Computed values

crystal	system	method	remark	result
Si at the Σ11 (113)[1-10] symmetric tilt grain boundary in fcc Cu	substituting for Cu, 3.14 solute atoms per nm²	PBEsol + Landauer transport	the same calculation in r2SCAN missed its lab check on pure metals' clean boundaries; may not be converged	segregation-induced change in GB specific resistance 0.129 fΩ m²; area-specific resistance 0.194 fΩ m²; average probability of electron reflection 18.1 %; Landauer G/A 0.9311 ×10¹⁵ S/m²
interstitial C solute at the asymmetric 53° boundary with planes (12 -10 -2 3) and (-4 -6 10 13) in hcp Ru	site 1 of 123, sorted from most to least stable with an ML potential, 0.77 solute atoms nm⁻²	LAK + Landauer transport	the same calculation in r2SCAN missed its lab check on pure metals' clean boundaries	segregation-induced change in GB specific resistance -0.006 fΩ m²; area-specific resistance 0.789 fΩ m²; mean electron reflection probability for incidence from the (12 -10 -2 3) grain 52.0 %; mean electron reflection probability for incidence from the (-4 -6 10 13) grain 59.2 %; Landauer G/A 0.7049 ×10¹⁵ S/m²
Cl at the Σ9 (114)[1-10] symmetric tilt grain boundary in bcc Mo	interstitial, 2.37 solute atoms per nm²	LAK + Landauer transport	the same calculation in r2SCAN missed its lab check on pure metals' clean boundaries; may not be converged	segregation-induced change in GB specific resistance 0.19 fΩ m²; area-specific resistance 1.15 fΩ m²; average probability of electron reflection 57.6 %; Landauer G/A 0.5024 ×10¹⁵ S/m²
Σ5 (210) symmetric tilt grain boundary about the [001] axis in L12 Al3Sc, with Mn substituting for Sc	0.89 solutes per nm² of boundary	PBEsol + Landauer transport	the same calculation in r2SCAN missed its lab check on pure metals' clean boundaries; what a magnetic solute adds depends strongly on the functional; may not be converged	segregation-induced change in GB specific resistance 0.17 fΩ m²; area-specific resistance 1.65 fΩ m²; average probability of electron reflection 48.9 %; Landauer G/A 0.2958 ×10¹⁵ S/m²
interstitial B at the Σ9 (221)[1-10] symmetric tilt grain boundary in fluorite CoSi2	2.36 solutes per nm² of boundary	PBEsol + Landauer transport	the same calculation in r2SCAN missed its lab check on pure metals' clean boundaries; the solute changed the boundary's structure; may not be converged	segregation-induced change in GB specific resistance 0.060 fΩ m²; area-specific resistance 1.95 fΩ m²; average probability of electron reflection 61.6 %; Landauer G/A 0.3150 ×10¹⁵ S/m²
Si substituting for Ru at the Σ3 (112)[1-10] symmetric tilt grain boundary in CsCl-type RuAl	2.29 solute atoms per nm²	PBEsol + Landauer transport	the same calculation in r2SCAN missed its lab check on pure metals' clean boundaries; may not be converged	segregation-induced change in GB specific resistance 0.549 fΩ m²; area-specific resistance 1.17 fΩ m²; average probability of electron reflection 61.6 %; Landauer G/A 0.5255 ×10¹⁵ S/m²
Si on the Al site at the Σ3 (111)[1-10] symmetric tilt grain boundary of CsCl-type NiAl	1.76 solutes per nm² of boundary	PBEsol + Landauer transport	the same calculation in r2SCAN missed its lab check on pure metals' clean boundaries; may not be converged	segregation-induced change in GB specific resistance 0.030 fΩ m²; area-specific resistance 0.710 fΩ m²; average probability of electron reflection 43.5 %; Landauer G/A 0.6127 ×10¹⁵ S/m²
B-decorated Σ3(112)/[1-10] STGB in fcc-Ir	interstitial solute, 5.52×10¹⁴ atoms/cm²	PBEsol + Landauer transport	the same calculation in r2SCAN missed its lab check on pure metals' clean boundaries; may not be converged	segregation-induced change in GB specific resistance -0.051 fΩ m²; area-specific resistance 0.512 fΩ m²; average probability of electron reflection 50.7 %; Landauer G/A 0.9910 ×10¹⁵ S/m²